When an O atom (bonded to 1 Ga and 2 Zn; 3.83 Å from the defect) at interstitial H (charge -1; as a hydroxyl; nearest metals Zn at 2.4 Å, Zn at 2.4 Å, Ga at 2.7 Å, In at 3.0 Å and Zn at 3.4 Å) in amorphous InGaZnO4 of low density (5.24 g/cm³) is calculated with DFT (r2SCAN) (remark: such values missed their lab check; a learned potential made the glass; metals trap two of the electrons, and in HSE06 such forms are almost never as stable as charge +1; includes a lasting rearrangement of the glass), the quadrupole coupling C_Q of ¹⁷O is 4.87 MHz and the field-gradient asymmetry η is 0.72.